crystal	case	theory	remark	result
a-InGaZnO (In:Ga:Zn = 2:1:3)	O atom (neighbours Ga at 1.86 Å (which has 4 O), Zn at 1.99 Å (4 O), Zn at 2.09 Å (4 O), In at 2.18 Å (6 O)), defect-free, quenched sample 7, 1 eV broadening, energy scale calibrated to ZnO's measured peak	r2SCAN with a full core hole	not checked against measurements; a learned potential made the glass	height of the only peak in the O K-edge absorption cross-section 1.38 Mb
a-InGaZnO (In:Ga:Zn = 2:3:1)	O atom (of a hydroxyl; neighbours Ga at 2.03 Å (which has 5 O), Ga at 2.05 Å (6 O), Ga at 2.28 Å (6 O); H at 0.978 Å; 0.98 Å from the defect) at interstitial H (charge +1; as a hydroxyl; nearest metals Ga at 2.4 Å, Ga at 2.5 Å, In at 2.7 Å, Ga at 2.9 Å and Ga at 3.0 Å), 1 eV broadening, energy scale calibrated to ZnO's measured peak	LAK with a full core hole on r2SCAN geometries	not checked against measurements; a learned potential made the glass	O K-edge XANES peak height (absolute cross section, peak 1 of 2) 1.76 Mb; O K-edge XANES peak height (absolute cross section, 2nd of 2 peaks) 1.19 Mb